According to scalar-relativistic ωB97M-V, a free pair of neutral molybdenum and palladium atoms (lowest electronic state found, head-on collision, by centre-of-mass energy) (remark: not checked against measurements) has a distance of closest approach at 1 eV of 1.950 angstrom, a distance of closest approach at 3 eV of 1.825 angstrom, a distance of closest approach at 10 eV of 1.614 angstrom, a distance of closest approach at 30 eV of 1.387 angstrom, a distance of closest approach at 100 eV of 1.137 angstrom and a distance of closest approach at 300 eV of 0.914 angstrom.
At the ωB97M-V//r²SCAN+rVV10 level, the etch step (*Si)2(*SiH)SiF + HF(g) → (*Si)2SiF2 + *SiH2 (HF breaking the Si-Si dimer bond; biaxially strained by -2%) on H-terminated Si(100)-(2×1), one H per dimer atom (1.14 nm² cell) (remark: not checked against measurements) shows an E_ads before reaction (negative = bound) of -0.37 eV and a reaction energy from the separated reactants to the product of -1.56 eV.